DFT results

Crystal & Method & Remark & VBO (barrier for holes from the semiconductor into the insulator) [eV] \\
\hline
a-Si$_{2}$Y$_{2}$O$_{7}$ gate dielectric on 4H-SiC & r²SCAN with hybrid band edges & a learned potential made the glass & 2.73 \\